Computed values

Crystal, Space group, Functional, Remark, Electron effective mass m* [m_0]
Al4PAsSb2, Pmm2, PBEsol, doubtful, 0.31
LiNbOsPb, F-43m, SCAN, -, 0.44
Cs2PbZn2Se4, C2/m, r²SCAN, -, 0.44
orthorhombic Zn4SSe2Te, "Pmm2, orthorhombic", LDA, -, 0.10